At the HSEsol level, Rb2NaAs (space group P63/mmc) shows a theoretical Eg of 0.57 eV.
At the DFT-PBEsol level, a (010)-oriented surface of Al2 Cu4 Ni1 (space group Cm) (5.4 Å film) shows a theoretical Eg of 0.00 eV.
At the DFT (r2SCAN) level, a (100)-oriented surface of Au2 Ga1 La1 Sn1 (space group P4/nmm) (6.8 Å film) shows a theoretical Eg of 0.00 eV.
According to DFT (r2SCAN), C4 Mo1 Ti2 Zr1 (space group R3m) has a theoretical Eg of 0.00 eV.
According to hybrid DFT (HSE06), Al3 In1 P3 Sb1 (space group R3m) has a theoretical Eg of 1.10 eV.
At the hybrid DFT (HSE06) level, Al1 Ga1 In3 P5 (space group Pm) shows a theoretical Eg of 1.80 eV.
According to HSE06+D3, a freestanding sheet of Hg1 Se1 (space group Pnma) (2 layers) has a theoretical Eg of 1.37 eV. When bulk Hg1 Se1 (F-43m) is measured, the band gap is 0.0 eV (zero-gap material).
According to hybrid DFT (HSE06), a (100)-oriented surface of Ge2 Sn1 (space group I-4m2) (4.2 Å film, hydrogen-capped) has a theoretical Eg of 1.74 eV.
At the rVV10 level, S4 Sn1 W1 (space group Cm) shows a theoretical Eg of 0.00 eV.
At the r2SCAN0 level, Al2Ga2STe5 (space group P1) (remark: doubtful) shows a theoretical Eg of 1.64 eV.
At the hybrid DFT (HSE06) level, a (11-20)-oriented surface of Cu2 Pt1 (space group P-3m1) (4.0 Å film) shows a theoretical Eg of 0.00 eV.
At the AM05 level, Cd2 Rb2 S1 Se2 (space group C2/m) shows a theoretical Eg of 1.33 eV.
At the hybrid DFT (HSE06) level, hexagonal Li3Sb (space group P6_3/mmc) shows a theoretical Eg of 0.89 eV. When it is measured, the band gap is 1.0 eV (α, Na3As type, thermal gap, approximate).
At the QSGW level, Ge2 O8 Si1 Sn1 (space group P2/m) shows a theoretical Eg of 5.40 eV.
According to hybrid DFT (HSE06), a (10-10)-oriented surface of N1 V2 Zn1 (space group P6_3/mmc) (5.0 Å film) has a theoretical Eg of 0.00 eV.
At the DFT-PBEsol level, a (110)-oriented surface of K1 Rb1 S1 (space group Pnma) (10.6 Å film) shows a theoretical Eg of 1.74 eV.